When the point defect Fe_Mo in V3W3Mo (space group P-1) (site fraction 1/4) is calculated with DFT (PBEsol), the substitution energy is 0.25 eV.
We ran MACE-MPA-0 (machine-learned potential) on the point defect Ta_Zr in HfZr2B6 (space group P6/mmm) (site fraction 1/12) and found that its substitution energy is 0.73 eV.
When a 2D sheet of V2Sn3Se10 (space group C2/m) (1L) is calculated with DFT-LDA, the work function is 5.71 eV.
When TaWS4 (space group Pmma) is calculated with HSE06+D3(BJ), the bulk modulus is 74 GPa.
We ran HSE06 hybrid DFT on the (010) surface plane of Ca3Pt4Si2 (space group C2/m) (6.4 Å thick) and found that its calculated band gap is 0.00 eV.
We ran DFT (PBEsol) on Hf2RuGe2 (space group P4/mbm) and found that its formation energy is -0.73 eV/atom.
When the neutral point defect Nb_Mn in ZrNbMn4 (space group F-43m) (supercell size: 24 atoms, reference: pure elements) is calculated with PET-OMat-S (machine-learned potential), the formation energy is 0.74 eV.
When Ag substituting for Rh (site 1 of 2) in SrRh2 (space group P63/mmc) (4.17% Ag) is calculated with r2SCAN meta-GGA, the lattice constant a is 5.431 Å, the lattice constant c is 8.976 Å, the mean distance from the doped site to its 6 nearest neighbours is 2.833 Å and the change in volume per atom is 0.862 %.
When the (001) surface plane of Au3CuIn (space group P21/c) (4.2 Å thick) is calculated with r2SCAN+SOC (remark: doubtful: it includes the strain energy of another functional's geometry), the surface energy is 0.89 J/m2.
When the point defect W_V in VRuGa (space group I4mm) (site fraction 1/9) is calculated with DFT (PBEsol), the density of states within about 0.4 eV of the Fermi level is 0.613 states/eV per atom.
We ran PET-MAD-S 1.6 (machine-learned potential) on the neutral point defect Va_Ge (site 4 of 9) in Sn3Ge9Si2 (space group P1) (supercell size: 28 atoms, reference: pure elements) and found that its formation energy is 2.14 eV.
We ran DFT (PBEsol) on CaTi2N3 (space group Immm) and found that its lowest optical phonon at the zone centre (negative if imaginary) is 137.8 cm⁻¹.
We ran DFT (PBEsol) on the point defect Bi_Cd in CdSe (space group Fm-3m) (site fraction 1/16) and found that its density of states within about 0.4 eV of the Fermi level is 0.087 states/eV per atom.
We ran HISS on a neutral S vacancy in a sheet of HfSn2S2Se4 (27-atom cell) (remark: doubtful) and found that its electron affinity is 5.05 eV.
We ran DFT (PBEsol) on C15 HfFe2 (space group Fd-3m) and found that its density of states within about 0.4 eV of the Fermi level is 0.891 states/eV per atom, its spin polarisation near the Fermi level is -10.49 % and its largest spin moment on one atom is 1.750 μB.
We ran DFT (PBEsol) on a neutral Sc vacancy in Sc2NiAg (space group P4/mmm) (32-atom cell) and found that its density of states within about 0.4 eV of the Fermi level is 0.736 states/eV per atom.